Crystal & Symmetry & Case & Method & Remark & Result & measured \\
\hline
Rb2TiAs2 & Ibam & - & r²SCAN & - & electronic dielectric constant 7.84 & - \\
Rh5Ir3O12 & R3 & - & r²SCAN & - & cell volume per atom 10.7 Å^3/atom & - \\
LaOSe & P-3m1 & - & r2SCAN+rVV10 & - & enthalpy of formation -2.65 eV/atom & - \\
CuCdAlTe3 & Cm & - & perturbation theory (r2SCAN) & - & optical dielectric constant (AMSET input) 8.4 & - \\
CrAl4 & Im-3m & - & r²SCAN & - & enthalpy of formation 0.06 eV/atom & CrAl4 (ε): formation enthalpy -85.9 kJ/mol \\
CrB-type ScSi & - & spin-orbit: if heavy & r²SCAN & - & r2SCAN resistivity of a square wire of width 8 nm at 300 K, including any spin-orbit correction 13.5 uOhm cm & - \\
Na6Cu3Ti2SnO12 & C2/m & - & r2SCAN+U & - & cell volume per atom 10.9 Å^3/atom & - \\
Ag2BiZn2GaTe2O12 & I41/acd & - & HSE06 & - & calculated minimum direct band gap 2.66 eV & - \\
Sm3RhO7 & Cmcm & - & r²SCAN & 4f moments left out; the magnetic order is undecided & net magnetization 0.18 Bohr magnetons per atom & - \\
Li4La5Se7 & P-3m1 & - & r2SCAN+rVV10 & - & volumetric mass density 5.42 g/cm^3; energy above the lowest-energy combination of other phases 18 meV atom⁻¹; cohesive energy E_c 4.84 eV/atom; DOS(E_F) 0.42 per eV per atom & - \\
MgNiH3 & Pm-3m & - & PBEsol & - & enthalpy of formation -0.25 eV/atom & - \\
KCdGaAs2 & Pnma & - & HSE06+D3 & - & calculated VBM–CBM gap 0.46 eV & - \\